DFT results

DFT-PBEsol run on WMo2N3 (space group C2/m) finished: V/N = 9.8 A^3/atom
DFT-PBEsol run on KLiTe2 (space group P63/mmc), at 3 GPa finished: V/N = 29.9 A^3/atom
PET-OMat-S (machine-learned potential) run on WTiO4 (space group Cmmm), -1% biaxial strain in the (010) plane (remark: doubtful: it relaxed to a cell whose proportions differ from the given one's by over 8%) finished: V/N = 11.4 A^3/atom
DFT-PBEsol run on YScGa2O6 (space group P2_1/c), -3% equibiaxial strain in (001) finished: V/N = 11.4 A^3/atom